First-principles data

methyl-terminated OSG (SiCOH) with Me/Si = 1.0 (Si₂₂C₂₂O₃₃H₆₆ cell), reaction Si-O + CH3OH → Si-OCH3 + H-O of one molecule with one Si-O bond, at one 1.64 Å bond picked for a low transition state, with the attacked Si bonded to 3 O and 1 C, and the leaving O to 2 Si at an angle of 127° to the bond, at the transition state by r2SCAN+rVV10 (remark: the glass is a bond-switching model) → imaginary wavenumber with the rest of the glass held still 58 cm-1, distance from the attacked Si to the leaving O 1.92 Å, distance from the attacked Si to the molecule's O 1.85 Å, distance from the molecule's O to the transferred H 1.53 Å, distance from the leaving O to the transferred H 1.03 Å
perovskite BaTiO₃/CaTiO₃ (111) superlattice, 2 and 2 cation planes in turn, stress-free, space group R3 by r2SCAN+rVV10 (remark: not checked against measurements) → largest displacement of O from its ideal site 0.33 Å